Calculated properties

AM05 predicts that AuSnSb2 in Cmmm (remark: without LO-TO splitting) has an ω_max(Γ) of 141 cm⁻¹. r²SCAN+rVV10 predicts that ordered Sn0.2Si0.3Ge0.5 in R3m has an average volume per atom of 23.9 Å3/atom. r²SCAN+rVV10 predicts that Ta2WSnS8 in P3m1 has an average volume per atom of 19.9 Å3/atom. DD-r²SCANH gives Hg3Zn5S7Se in P3m1 a calculated direct band gap of 1.581 eV.